First-principles data

AgCuSi4P6 in Cm by r²SCAN => average bond length from Cu to its 4 closest atoms 2.288 Å, average bond length from Ag to its 4 closest atoms 2.437 Å
CuAg3Cd2Si2Te8 in C2 by HSE => average bond length from Cu to its 4 closest atoms 2.619 Å, average bond length from Ag to its 4 closest atoms 2.774 Å
CdAgCuGeSe2Te2 in P1 by HSE => average bond length from Cu to its 4 closest atoms 2.517 Å
Sn2Hg2AgCu3Te8 in C2 by GGA-PBEsol => average bond length from Cu to its 4 closest atoms 2.554 Å, average bond length from Ag to its 4 closest atoms 2.712 Å
CuAg3Hg2Sn2Te8 in C2 by GGA-PBEsol => average bond length from Cu to its 4 closest atoms 2.555 Å, average bond length from Ag to its 4 closest atoms 2.721 Å
Bi2AuCuTe6 in Cm by HSE => average bond length from Cu to its 4 closest atoms 2.620 Å, average bond length from Au to its 4 closest atoms 2.736 Å
AlCuSTe in Cc by HSE => average bond length from Cu to its 4 closest atoms 2.476 Å
Cd2AgCu3Si2Te8 in C2 by HSE => average bond length from Cu to its 4 closest atoms 2.603 Å, average bond length from Ag to its 4 closest atoms 2.753 Å